Computed values

formula & space group & functional & result \\
\hline
NbNi7Pt4 & P-1 & r2SCAN & principal EFG component V$_{zz}$ at the Nb site 5.54 ×10²¹ V/m²; (V$_{xx}$ − V$_{yy}$)/V$_{zz}$ at the Nb site 0.95; magnitude of the Nb quadrupole coupling constant 42.9 MHz; maximum niobium nuclear quadrupole resonance (NQR) frequency 6.60 MHz \\
Sr$_{2}$BaTeO$_{6}$ & P2$_{1}$/c & r2SCAN & K/G 2.21; longitudinal sound velocity 5.31 km s⁻¹; speed of sound (transverse waves) 2.82 km s⁻¹; average elastic wave velocity v$_{m}$ 3.15 km s⁻¹; T$_{Debye}$ 373 K; κ$_{min}$ 0.96 W m⁻¹ K⁻¹ \\